BeP$_2$O$_4$F$_4$ (I4$_1$22, No. 98)
functional: r2SCAN+rVV10
ε(0): 1.9

BeCN2 (R3m)
functional: r2SCAN+rVV10
ε(0): 6.4

barium magnesium fluoride (Cmc2$_1$, No. 36)
functional: r²SCAN
ε(0): 10.6
lab value: BaMgF4 (Cmc21): static permittivity = 10 (film)

(C$_2$H$_8$N)$_2$(Br$_2$)Br$_2$ (C2/m, No. 12)
functional: r2SCAN+rVV10
ε(0): 8.9